According to r2SCAN+rVV10, Y4SnSe2S (Imma) has a plasma energy of 3.39 eV, an rms Fermi velocity ⟨v_F²⟩^(1/2) of 5.83 ×10⁵ m/s, a λ × ρ_0 of 26.5 ×10⁻¹⁶ Ω m², a minimum unscreened plasma frequency of 3.18 eV, a maximum Drude plasma frequency of 3.57 eV and an electrical resistivity times electron mean free path (ρ·λ) for transport along the best axis of 23.3 ×10⁻¹⁶ Ω m².